RbLaNb<sub>2</sub>O<sub>7</sub> [P4/mmm] was studied in DFT-r2SCAN, where its smallest commensurate supercell area on GaN(0001) with strain ≤ 2% equals 123 Å² and its strain ε at the optimal simple lattice match with GaN(0001) equals 18.0 %.
Within DFT-r2SCAN, zircon-type scandium phosphate [I4<sub>1</sub>/amd] is found to have a smallest commensurate supercell area on GaN(0001) with strain ≤ 2% of 219 Å² and a strain ε at the optimal simple lattice match with GaN(0001) of 4.8 %.
Within DFT-r2SCAN, fergusonite LuNbO4 [C2/c] is found to have a smallest commensurate supercell area on GaN(0001) with strain ≤ 2% of 123 Å² and a strain ε at the optimal simple lattice match with GaN(0001) of 9.2 %.